At the harmonic transition-state theory on r2SCAN+rVV10//rev-vdW-DF2 level, the surface reaction SiH2I2_ad → SiHI2_ad + H_ad on Si-terminated MoSi2(112) (tetragonal phase) in the presence of 6.5 coadsorbed Br per nm² (surface cell area 1.24 nm²) (remark: the same calculation in rev-vdW-DF2 missed its lab check on clean surfaces' barriers; the surface itself rearranges; the layer rearranges into a higher form than its reference, and a lower one may exist; the layer has a lower arrangement that the search missed) shows a base-10 logarithm of the per-site reverse rate constant in s⁻¹ at 300 °C and unit coverages of 0.4.
According to a mean-field microkinetic model on rev-vdW-DF2 (worse than guessing on published processes), plasma-free ALD of Mo on Mo(321) from Mo(η6-C6H5C2H5)2 with sequential O3 and H2 pulses (doses: 10 Pa for 2 s then 100 Pa for 10 s then 100 Pa for 10 s, with 5 s purges, PhEt: ethylbenzene) (remark: this model missed its lab check; every site acts as a step edge in the model; the precursor already loosens a ligand as it lands; the model has no sink for the precursor's carbon, so any that stays limits growth; saturation is unsure, as dense layers rebuild the surface; no growth of Mo, with solid MoO2 favoured; that may be false, as this functional puts deposition too far uphill; the lack of growth may be false, as a ligand can't leave in the model) has a net Mo GPC at 100 °C of 0.00 atoms/nm², a net Mo GPC at 200 °C of 0.00 atoms/nm² and a net Mo GPC at 300 °C of 0.00 atoms/nm².
At the rev-vdW-DF2 level, CH3CH2OH(ad) → CH3CHOH(ad) + H(ad) on Cp/Rh(111) (Cp precoverage 1.9 × 10¹⁴ cm⁻²) (surface cell area 1.57 nm²) shows a r(C···H) of the scissile bond in the transition structure of 1.54 Å, a TS imaginary mode frequency with a frozen slab (absolute value) of 864 cm^-1, a net QTAIM charge on the adsorbate in the transition state of -0.03 e and a ZPVE correction to the forward barrier height of -0.18 eV.
According to HSE06 on r2SCAN geometries, an O atom (bonded to 3 In and 1 Ga; 3.95 Å from the defect) at interstitial H (charge +1; as a hydroxyl; nearest metals Ga at 2.2 Å, In at 2.6 Å, In at 2.6 Å, In at 2.7 Å and In at 2.7 Å) in amorphous ternary oxide containing indium and gallium in a mole ratio of 3 to 1 (remark: such values missed their lab check; a learned potential made the glass) has a ¹⁷O quadrupolar coupling constant C_Q of 2.51 MHz.
At the r2SCAN+rVV10 level, the band of the Ir-C stretch of CH2 bonded to C and Ir (mixed with the skeletal bend at CH2 bonded to two C; one mode per cell) at the reacting site after the step Ru(EtCp)2 → C14H17Ru* + H* (Ru(EtCp)2 dissociates at a C-H bond of an ethyl's CH3) on clean Ir(111) (cell area 1.0 nm²) (remark: such values missed their lab check in r2SCAN+rVV10; the product may have lower forms) shows a harmonic vibrational wavenumber ν̃ of 477 cm^-1 and a harmonic frequency with H replaced by D of 438 cm^-1.
At the DD-r2SCAN level, a Pt_{i} center in alpha-aluminum oxide (#167) (total spin moment of 1 μB in the +1 charge state and 0 μB in the 0 charge state) (remark: one vibration describes it poorly; such values missed their lab check) shows a Huang–Rhys S of the final charge state +1 after a vertical transition at the geometry of charge state 0 of 68, a ħΩ (charge +1, +1/0 configuration coordinate) of 26 meV, a Huang–Rhys S of the final charge state 0 after a vertical transition at the geometry of charge state +1 of 72, a ħΩ (charge 0, +1/0 configuration coordinate) of 26 meV, a PL FWHM (0 K, electron capture, initial charge +1) of 0.50 eV and a photoluminescence linewidth at 0 K for recombination of a valence-band hole with the defect in charge state 0 of 0.50 eV.
According to r2SCAN+rVV10, the etch step (*Si)3SiH + Br(g) → (*Si)3Si• + HBr(g) (Br• taking H) on (111)-oriented silicon in which every top surface atom carries one H atom (1.15 nm² surface cell) (remark: its k-points omit Γ, so the gap may be too wide) has a vacuum-aligned HOMO level of the starting slab of -5.05 eV, an E_LUMO (slab, before reaction, vs. vacuum) of -3.62 eV, a highest occupied orbital energy ε_HOMO of the slab relative to E_vac (post-step, any volatile product removed) of -5.06 eV and a vacuum-aligned lowest unoccupied level of the product slab, free of gaseous products of -3.96 eV.
At the DFT (r2SCAN) level, an O atom (bonded to 4 Zn; 2.79 Å from the defect) at interstitial H (charge -1; as H on metal; nearest metals In at 1.8 Å, Zn at 2.7 Å, In at 2.8 Å, Zn at 2.9 Å and Zn at 2.9 Å) in amorphous ternary oxide containing indium and zinc in a mole ratio of 1 to 5 (remark: not checked against measurements; a learned potential made the glass; usually not the lowest form at this charge; includes a lasting rearrangement of the glass; without the cell's charged background, about 0.2 eV higher per unit of positive charge; with the core hole its sign may differ) shows an initial-state O 1s core-level shift (CLS) from the mean O binding energy in the defect-free film of 0.01 eV and a change in the atom's initial-state O 1s binding energy on introducing the defect of 0.01 eV.
At the r2SCAN+rVV10 level, the band of the bend of OH bonded to Ga and In (the lower in wavenumber of 2 such; one mode per cell) at the reacting site before the step O-H* + Si(OEt)4 → O-Si(OEt)3* + EtOH on a-InGaZnO4 with 6.9 surface OH sites per nm² (cell area 1.2 nm²) (remark: not checked against measurements; one small patch, and a learned potential made the glass; less sure, as it couples to atoms that were held) shows an infrared intensity I⊥ (per cell, field perpendicular to the surface plane) of 14 km/mol.
At the HSE06 on r2SCAN geometries level, an O atom (bonded to 1 In and 2 Ga; 3.44 Å from the defect) at interstitial H (charge +1; as a hydroxyl; nearest metals Ga at 2.3 Å, In at 2.8 Å, Ga at 3.0 Å, Zn at 3.1 Å and Ga at 3.2 Å) in non-crystalline In–Ga–Zn oxide with [In]:[Ga]:[Zn] = 1:4:1 (remark: such values missed their lab check; a learned potential made the glass; includes a lasting rearrangement of the glass) shows a ¹⁷O quadrupolar coupling constant C_Q of 5.49 MHz.
According to r2SCAN+rVV10, the reaction Sc* + F* + Hdmae(g) → Sc(dmae)* + HF(g) (dmae = 2-dimethylaminoethoxide) at a top Sc atom (originally bonded to 5 F) on fivefold site on the (100) surface of ScF3 (1.62 nm² surface cell) (remark: not checked against measurements; includes a rearrangement of the surface) has a ligand uptake energy (negative = exothermic) of -0.81 eV.
At the harmonic transition-state theory on r2SCAN+rVV10//rev-vdW-DF2 level, SiI2N(CH3)2* → N(CH3)2* + SiI2* on the Si-terminated ZrSi2(021) surface (c < a < b) (remark: the same calculation in rev-vdW-DF2 missed its lab check on barriers; the barrier may be too low, as DFT didn't follow the whole path) shows a base-10 logarithm of the forward reaction rate constant in s⁻¹ at 200 °C of 8.9, a base-10 logarithm of the forward reaction rate constant in s⁻¹ at 300 °C of 9.6, a base-10 logarithm of the forward reaction rate constant in s⁻¹ at 400 °C of 10.1 and a base-10 logarithm of the per-site reverse rate constant in s⁻¹ at 300 °C and unit coverages of 3.8.